crystal  case  method  remark  result
α-cristobalite SiO2(101) with a single-silanol surface concentration of 4.9 × 10¹⁴ cm⁻²  reaction O-SiHCl2* + H2O → O-SiCl2(OH)* + H2 (co-reactant's ligand exchange; following O-H* + SiHCl3 → O-SiHCl2* + HCl; the grafted Si is bonded to one O of the surface), A_cell = 1.63 nm²  transition-state theory on HSE06-D3(BJ)//r2SCAN+rVV10 with a ωB97M-V cluster correction  r2SCAN+rVV10 missed its lab check on barriers  base-10 logarithm of the forward reaction rate constant (s⁻¹) from the adsorbed complex at 300 °C -1.1; base-10 logarithm of the forward reaction rate constant (s⁻¹) from the adsorbed complex at 400 °C 0.6
gas-phase dissociative ionization e⁻ + Nb(tBu)Cl4 → Nb(tBu)Cl3⁺ + Cl + 2 e⁻  -  PBE0-D3(BJ)//ωB97X-D3(BJ)  not checked against measurements  0 K thermochemical threshold energy 9.91 eV